DFT results

crystal	space group	case	functional	remark	result
monoclinic ZrO2	P21/c	Sr on Zr's site next to a vacancy of O, in its lowest form at each charge	r²SCAN	not checked against measurements	relaxation volume in charge state -2 with the Fermi level at the valence band maximum 10.0 Å^3; V_rel (q = -2, EF = CBM) 9.8 Å^3; biaxial strain coefficient of the formation energy ((001) plane, tensile strain positive) in charge state -2, Fermi energy at the valence-band maximum -243 meV/%; first derivative of the defect formation energy with respect to tensile strain, [100] uniaxial stress, q = -2, Fermi level pinned at the top of the valence band -103 meV/%
clean (110) facet of GaSb	-	etch step *SbH + HF(g) → F (on 1 Ga) + *SbH-H (HF splitting its H-F bond; once the site has reacted with 1 HF), simulation box with 1.58 nm² in-plane area	r²SCAN+rVV10	charges from the smooth valence density	net Bader charge on the atoms originating from the gas at the transition state -0.59 e; combined Bader charge of the atoms originally in the gas phase, with the products still adsorbed -0.97 e